First-principles data

r2SCAN ΔSCF on r2SCAN+rVV10 geometries predicts that a C atom (in a molecule with no bond to the surface; bonded to 3 H and C; one of 3 alike) of intact adsorbed (2,4-dimethylpentadienyl)(ethylcyclopentadienyl)ruthenium on low-cristobalite SiO₂ (101) facet terminated by single silanols at 4.9/nm² (0.61 nm⁻² coverage) (remark: not checked against measurements) has a core-level C 1s binding-energy shift (relative to C bonded to 3 H and C in gaseous Ru(EtCp)(dmpd), 1.50 Å from its heavy neighbour) of -0.06 eV, an initial-state part of the C 1s shift (relative to C bonded to 3 H and C in gaseous Ru(EtCp)(dmpd), 1.50 Å from its heavy neighbour) of 0.55 eV and a final-state (screening) part of the C 1s shift (relative to C bonded to 3 H and C in gaseous Ru(EtCp)(dmpd), 1.50 Å from its heavy neighbour) of -0.61 eV. scalar-relativistic ωB97M-V gives a free pair of neutral silicon and tin atoms (lowest potential curve found, separated-atom asymptote set to zero) (remark: not checked against measurements; the basis may hold a barely bound electron too tightly) an interaction energy (0.45 Å apart) of 1772.5 eV. HSE06 on r2SCAN geometries gives a Ga atom (bonded to 4 O; 3.84 Å from the defect) at an O vacancy (charge +2; the missing O was bonded to 2 In, 1 Ga and 1 Zn; nearest metals Ga at 2.1 Å, In at 2.4 Å, Zn at 2.6 Å, In at 2.8 Å and Zn at 3.2 Å) in InGaZnO₄ (amorphous) (remark: such values missed their lab check; a learned potential made the glass; includes a lasting rearrangement of the glass) a quadrupole coupling C_Q of ⁷¹Ga of 22.1 MHz. RPA@PBEsol//r2SCAN+rVV10 predicts that SiMe3Cl adsorbed on Si(100)-(2×1), with one H on each dimer atom (0.85 intact molecules per nm²) (remark: not checked against measurements) has an adsorption energy (negative if bound) of -0.23 eV. ωB97M(2) with measured sublimation enthalpies predicts that the reaction Ir(MeCp)(chd)(g) → Ir(s) + chd(g) + cyclo[C(CH2)CHCHCHCH](g) + 1/2 H2(g) (chd: 1,3-cyclohexadiene) (remark: the same calculation in ωB97M-V missed its lab check) has a reaction enthalpy at 298 K of 1.98 eV. harmonic transition-state theory on r2SCAN+rVV10//rev-vdW-DF2 gives the reaction Ti(CH3C(CH3)O)* → Ti* + CH3C(CH3)O* on Si-terminated C54-TiSi2(111) (remark: the same calculation in rev-vdW-DF2 missed its lab check on barriers; the barrier may be too low, as DFT didn't follow the whole path) a log10 of the forward rate constant in s⁻¹ (200 °C) of -4.5, a log10 of the forward rate constant in s⁻¹ (300 °C) of -1.6, a log10 of the forward rate constant in s⁻¹ (400 °C) of 0.5 and a log10 of the backward rate constant in s⁻¹ (300 °C, per site at unit coverages) of 6.0. DFT (r2SCAN) gives a substitutional tantalum impurity at the hafnium site (Ta_Hf) in ferroelectric orthorhombic HfO₂ (overall spin moment 0 μB when the defect charge is -3, 1 μB when it is -4) (remark: such energies were too low in their lab check) a vertical photoionization energy (electron release from charge -4) of 1.42 eV and a vertical emission energy if radiative (hole capture at charge -4) of 3.52 eV. r2SCAN+rVV10//rev-vdW-DF2 gives CH₄(ad) → CH₃(ad) + H(ad) on Al/Ni-terminated NiAl(110) precovered with 12.8 × 10¹⁴ Al atoms/cm² (supercell area of 0.94 nm²) (remark: the same calculation in rev-vdW-DF2 missed its lab check on clean surfaces' barriers; the surface itself rearranges) a reverse activation barrier from the separately adsorbed products of 1.40 eV. B3LYP-D4/C-PCM gives the second transition state in the aqueous cleavage of the Ge-Ge bond of Ge(OH)3-GeH3 (a cluster model of germanium) by HF2⁻ (3 further explicit waters, etchant at 1 mol/L, associative path; at this point: Ge-Ge breaks) a Ge-Ge distance (bond to the leaving group) of 3.455 Å and a magnitude of the imaginary frequency of 86 cm-1. RPBE//rev-vdW-DF2 gives CH₂CNC* dissociation into CH₂C* and CN* on Rh(111) (remark: not checked against measurements) a reaction energy (each species adsorbed separately) of -0.50 eV. harmonic transition-state theory on optB88-vdW//rev-vdW-DF2 gives the reaction RuCp2* → Ru(cyclo[CCHCHCHCH])(Cp)* + H* on Ru(0001) precovered with 5.0 O per nm² (supercell area of 1.59 nm²) (remark: the same calculation in rev-vdW-DF2 missed its lab check on clean surfaces' barriers; may be too fast, as any rise to the separated fragments isn't counted) a log10 of the forward rate constant in s⁻¹ (200 °C) of 9.2, a log10 of the forward rate constant in s⁻¹ (300 °C) of 9.8 and a log10 of the forward rate constant in s⁻¹ (400 °C) of 10.2. DFT (PBEsol) predicts that TaAl₃ (space group I4/mmm, No. 139) (D022 structure, in shear on (010) along [100], other stresses relaxed) has a true shear stress (at 1.4% shear strain) of 1.97 GPa, a true shear stress (at 3.5% shear strain) of 4.90 GPa, a true shear stress (at 7% shear strain) of 9.58 GPa, a true shear stress (at 10.5% shear strain) of 13.8 GPa, a true shear stress (at 14% shear strain) of 17.5 GPa and a true shear stress (at 17.5% shear strain) of 20.5 GPa. r2SCAN ΔSCF on r2SCAN+rVV10 geometries predicts that a C atom (in C4O4W; bonded to O and W) of the adsorbed product of the step W(CO)5* → W(CO)4* + CO* (earlier: W(CO)6 dissociates at its bond to CO) on clean Mo(110) surface (0.89 nm⁻² coverage) (remark: its lab check passed, but had no case like this; the product may have lower forms) has a core-level C 1s binding energy (from the Fermi level, calibrated to one measured line) of 285.57 eV. DFT (r2SCAN) gives a Zn atom (bonded to 4 O; 3.40 Å from the defect) at an O vacancy (charge 0; the missing O was bonded to 2 Ga and 1 Zn; nearest metals Ga at 1.6 Å, Ga at 1.6 Å, Zn at 2.9 Å, Zn at 3.4 Å and Zn at 3.4 Å) in non-crystalline Ga-Zn oxide of metal composition Ga:Zn = 1:2 (remark: not checked against measurements; a learned potential made the glass; includes a lasting rearrangement of the glass; with the core hole its sign may differ) an initial-state Zn 1s binding-energy shift (relative to its element's mean in the defect-free film) of 0.90 eV and an initial-state Zn 1s binding-energy shift (relative to the same atom without the defect) of 0.20 eV. PBE0-D3(BJ) gives the gas-phase reaction GeMe3(dmae) → GeMe3 + dmae (dmae: 2-dimethylaminoethoxo) a Ge-O distance to the leaving ligand in the reactant of 1.795 Å, a Ge-N distance to the leaving ligand in the reactant of 3.388 Å, a total Wiberg-Mayer bond order to the leaving ligand of 0.75, a relaxed force constant of the bond that breaks of 337 N/m, a Bader charge on the leaving ligand in the reactant of -0.67 e and an electronic dissociation energy to unrelaxed fragments of 402 kJ/mol. CCSD(T)//ωB97X-D3(BJ) predicts that the electron-induced heterolytic cleavage SnH₂ → SnH⁺ + H⁻ in the gas phase (remark: not checked against measurements) has a thermochemical threshold energy at 0 K of 9.17 eV. DFT (r2SCAN) predicts that an H on metal at an O vacancy holding one H (charge +1) in non-crystalline In-Zn oxide of metal composition In:Zn = 1:2 (remark: such values missed their lab check, which had only other elements; a learned potential made the glass; some sites include a lasting rearrangement of the glass) has a size of the quadrupole coupling C_Q of ²H (mean over 6 sites) of 0.043 MHz, a size of the quadrupole coupling C_Q of ²H (lowest of 6 sites) of 0.028 MHz, a size of the quadrupole coupling C_Q of ²H (highest of 6 sites) of 0.054 MHz and a scatter (1σ) of the size of the quadrupole coupling C_Q of ²H (over 6 sites) of 0.010 MHz. PBEsol + defect scattering theory gives an aluminum-on-vanadium antisite defect (Al_V) in Al₃V (space group I4/mmm, No. 139) (Strukturbericht D0_22) (remark: not checked against measurements; only the initial slope, as a whole at.% may add far less; may not be converged with the cell's size) a residual resistivity in the dilute limit (averaged over directions) of 163 μΩ cm per at.%. ωB97M-V//r2SCAN+rVV10 gives the reaction N-TaCl4* + NH3 → N-TaCl3(NH2)* + HCl (co-reactant's ligand exchange; following N-H* + TaCl5 → N-TaCl4* + HCl; the grafted Ta is bonded to one N of the surface; one surface proton has also moved) on β-Si₃N₄(0001) bearing 6.0 NH₂ groups and 6.0 NH groups per nm² (1.50 nm² supercell) (remark: r2SCAN+rVV10 missed its lab check on barriers; other bonds change too; the saddle may be that of another motion) an overall barrier (largest rise from any state to a later one, desorption included) of 1.84 eV. DFT (PBEsol) predicts that N at the Mo(110)/β-Si₃N₄(0001) coincidence interface (one solute per 1.05 nm² of interface, lattice-matched at 15:2 surface cells with a 19.5° twist, mismatch strain of 3.6% and 1.5% taken up by Si₃N₄) (remark: not checked against measurements; an idealized interface, with no sites tried inside the Si3N4) has a segregation energy from an interstitial site in bulk Mo (negative if bound) (most stable site) of -1.92 eV. DFT (r2SCAN) predicts that a free-standing 1.78 nm thick (10-10) film of TaN (space group P-6m2) (14 atomic layers, unlike faces with the top one Ta-terminated, 300 K, current along [1-210]) (remark: not checked against measurements) has a ballistic conductance per width of 9.54 G₀/nm, a ballistic conductance per cross-sectional area of 0.415 ×10¹⁵ S/m², a ratio to the bulk's ballistic conductance per area of 11.6 and a ratio to the bulk's conductivity (at the same constant relaxation time) of 11.6. DFT (r2SCAN) predicts that a substitutional platinum impurity at the silicon site (Pt_Si) in zinc-blende Si₀.₅Ge₀.₅ (space group F4̄3m, No. 216) (chemically ordered alloy, most stable configuration at every charge state) (remark: the spin is unsure; not checked against measurements) has a lowest principal value of the elastic dipole (positive if it expands the crystal) (charge -1, Fermi level at the valence band top) of -5.9 eV, a middle principal value of the elastic dipole (positive if it expands the crystal) (charge -1, Fermi level at the valence band top) of -0.3 eV and a highest principal value of the elastic dipole (positive if it expands the crystal) (charge -1, Fermi level at the valence band top) of 8.7 eV. hybrid DFT (HSE06) gives a substitutional arsenic impurity at the oxygen site (As_O) in ζ-Nb₂O₅ (8f Wyckoff site, 2 Nb neighbours, mean distance 1.94 Å) (remark: a lower state may be missing; an unsure finite-size correction; the host's gap is unsure; not checked against measurements) a transition level above valence band (+5/+3) of 3.15 eV and a transition level below conduction band (+5/+3) of 1.02 eV. scalar-relativistic ωB97M-V predicts that a free pair of neutral sulfur and scandium atoms (lowest electronic state found, head-on collision, vs. center-of-mass energy) (remark: not checked against measurements) has a distance of closest approach (at 1000 eV) of 0.4532 Å and a distance of closest approach (at 3000 eV) of 0.295 Å. r2SCAN with half a core hole predicts that an O atom (neighbours Ga at 1.87 Å (which has 5 O), Ga at 1.90 Å (4 O), Zn at 1.98 Å (4 O); 3.96 Å from the defect) at an O vacancy (charge +2; the missing O was bonded to 1 In, 1 Ga and 1 Zn; nearest metals In at 2.2 Å, Ga at 2.5 Å, Zn at 2.7 Å, Zn at 3.0 Å and Ga at 3.8 Å) in amorphous In-Ga-Zn-O (In:Ga:Zn = 1:3:2) (remark: such values missed their lab check; a learned potential made the glass; includes a lasting rearrangement of the glass) has a shift of the onset of the O K-edge absorption (relative to the same atom without the defect) of 0.22 eV and a shift of the centroid of the O K-edge absorption (relative to the same atom without the defect) of -0.05 eV. DFT (PBEsol) gives orthorhombic Pca2₁ Hf₀.₅Zr₀.₅O₂ ((001) layer, +3% biaxial strain, one quasi-random Hf₁₆Zr₁₆O₆₄ structure, lowest polarization-inversion path found with no constraint on the path, 32 formula units) (remark: not checked against measurements; the path passes a structure below both polar states; its saddle is one of uniform reversal) a switching barrier of 5.8 meV per formula unit. r2SCAN+rVV10//rev-vdW-DF2 gives the reaction CH3CH2CHC* → CH3CHCHC* + H* on Si-terminated tetragonal WSi2(112) (remark: the same calculation in rev-vdW-DF2 missed its lab check) an activation barrier from the adsorbed reactant of 0.56 eV. scalar-relativistic MP2 predicts that a free pair of neutral arsenic and xenon atoms (vs. Ecm, classical scattering on the repulsive part of V(r), lowest state found) (remark: not checked against measurements) has a momentum-transfer cross section (at 100 eV) of 5.22 Å² and a momentum-transfer cross section (at 300 eV) of 3.19 Å². r2SCAN-D4//ωB97X-D3(BJ) predicts that the reactant complex of the gas-phase reaction CoCp(CO) + Si(NH2)4 → CoH(NHSi(NH2)3)Cp(CO) (triplet; second reactant: a molecular model of an amino group; surface modeled: silicon nitride) (remark: not checked against measurements) has an enthalpy at 298 K relative to the separated reactants of -63.4 kJ/mol. r2SCAN+rVV10 predicts that HfCl4 adsorbed on a full inhibitor layer of (dimethylamino)trimethylsilane (bound by SiMe3(NMe2) → SiC5H14N* + ½ H2; 2.0 per nm²), less one molecule per cell, on clean Cu(100) surface (surface cell area 1.01 nm²) has a shortest distance from the molecule's Cl to the surface's Cu of 2.45 Å, a shortest distance from the molecule's Hf to the surface's Cu of 2.42 Å, a height of the precursor's Hf above the undisturbed layer's top heavy atom of -2.5 Å and a net Bader charge of the adsorbed molecule of -0.54 e.